Simulation summary

Calculations on rhombohedral Al4FeMnN6 (R3m) with PBEsol (remark: the magnetic order is undecided) yield a largest local moment of 1.35 μ_B, a magnetization of 0.13 T, an absolute DOS spin polarization at EF of 31 % and a min(E_non-FM) − EFM of 0.0 meV per magnetic atom.
Calculations on tetragonal Bi2CaO6 (P42/mnm) with r²SCAN yield a bulk modulus of 126 GPa.
Calculations on trigonal AlGe2Te (P-3m1) (carriers: both) with HSE06 yield a me* (HSE06, lightest direction) of 0.12 m_e, a largest principal electron effective mass (HSE06) of 0.81 m_e, an assured HSE06 electron DOS effective mass of 0.39 m_e, a HSE06 Fermi surface complexity factor for electrons of 5.4, an assured electron complexity factor (HSE06) of 5.1 and a minimum same-k energy spacing from the lowest conduction band to the next near the conduction band minimum in HSE06 of 0.19 eV.
Calculations on Co5Te8 (P-3m1) with r2SCAN, quasi-harmonic to first order yield a r2SCAN-calculated average linear thermal expansivity at room temperature of 12.4 ppm/°C, a linear thermal expansivity α averaged from 300 K to 1000 K using the r2SCAN meta-GGA of 12.8 ppm/°C, a r2SCAN Grüneisen parameter γ at room temperature of 1.14 and a r2SCAN thermal pressure coefficient at room temperature of 2.10 MPa/K.
Measurements on ZnO (wurtzite, P63mc) find a thermal conductivity of 0.54 W/(cm K), or 54 W/(m K) (300 K). Calculations on ZnO (P42/mnm) (temperature: 300) with Boltzmann equation in PET-MAD, on a structure that the potential relaxed and DFT didn't yield a direction-averaged lattice thermal conductivity at room temperature from the phonon BTE with a machine-learning interatomic potential of 27.97 W/m-K, a maximum directional lattice thermal conductivity κ_lat at room temperature (BTE with MLIP force constants) of 32.47 W/m-K, a Boltzmann-transport lattice thermal conductivity κl along the poorest-conducting direction at room temperature from a machine-learned force field of 25.71 W/m-K, a lattice thermal conductivity anisotropy ratio κ_max/κ_min at room temperature (BTE, machine-learned potential) of 1.26, a κL,avg (300 K, isotopically pure, BTE, MLIP) of 30.02 W/m-K and an average phonon broadening relative to mode frequency at room temperature from the BTE with a machine-learning force field of 1.44 %.
With strained cells' levels (r2SCAN, without spin-orbit coupling), we obtain for Pd3SnO8 (P21/c) a CBM deformation potential E_def of 4.8 eV.
Calculations on Au5InSi (P4/mmm) with r²SCAN yield a total magnetic moment per atom of 0.0 Bohr magnetons per atom.
With r²SCAN, we obtain for a (01-11)-oriented surface of trigonal Cl4CsGa2LiS2 (P31) a surface energy σ of 0.3 J/m^2.
Calculations on NaLiTlSb (P4/nmm) (temperature: 300, bands: hse06, doping: 19) with Boltzmann transport at a constant relaxation time (r2SCAN's bands fitted to HSE06's, with spin-orbit coupling) yield a Seebeck coefficient at room temperature and an electron concentration of 10¹⁹ cm⁻³ in the constant relaxation time approximation of -171 uV/K, an electron conductivity effective mass at room temperature and a carrier concentration of 10¹⁹ cm⁻³ of 0.15 m_e, a Fermi surface complexity factor at an electron concentration of 10¹⁹ cm⁻³ and 300 K of 3.5, a power factor S²σ at optimal electron doping at room temperature for a relaxation time of 10 fs of 5.8 μW/(cm K²), a maximum n-type power factor along the best axis at room temperature (τ = 10 fs) of 14.8 μW/(cm K²) and an n-type power factor anisotropy at room temperature (best-axis peak over worst-axis value at the same doping) of 3.2.
With the Boltzmann equation for a metal (r2SCAN, scaled by Ziman's formula, with PBEsol's spin-orbit correction), we obtain for tetragonal Au6Pd5Sb (P4/mmm) (spin-orbit: if heavy) a phonon contribution to the electrical resistivity at 77 K (Ziman formula) of 3.13 μΩ·cm.
Calculations on a (112)-oriented surface of tetragonal FeNi (I41/amd) with r²SCAN yield a workfunction of 5.0 eV.
Calculations on tetragonal AlPTe4 (P-42c) with HSE06 yield a calculated minimum direct band gap of 1.03 eV.